[N12-SX] CdAlInS4 [I-4, no. 82]: max. Γ phonon freq. (computed cell) = 452.8 cm-1, energy of mixing ΔE_mix (reference states: CdIn2S4 and CdAl2S4, both in space group I4/m) = 4.248 meV/atom
[rVV10] WVS3Se [P3m1, no. 156], +1% equibiaxial strain in (0001): density of states within about 0.2 eV of the Fermi energy = 0.340 states/eV per atom, spin polarization ratio near the Fermi energy = -66.25 %, max. atomic spin moment m_s = 0.783 μB, E(ε) − E(0) = 2.690 meV/atom, direction-averaged in-plane stress σ_ip (positive for tension) = 2.203 GPa